Calculated properties

PBEsol run on Na7LiTe4 (space group P-43m) finished: formation energy = -0.90 eV/atom
SevenNet-l3i5+D3(BJ) (machine-learned potential) run on monoclinic Sr2Ca4TeSe5 (space group No. 5) (remark: without LO-TO splitting) finished: highest zone-center phonon frequency = 225 cm-1
r²SCAN run on tetragonal Cu4ZrS4 (space group No. 121), -1.6% biaxial strain in the (110) plane finished: energy relative to the unstrained cell = 4.471 meV/atom, mean in-plane stress, positive in tension = -2.497 GPa
r²SCAN run on BaNbNiAs2 (space group I-4m2) finished: volume = 22.2 Å³/atom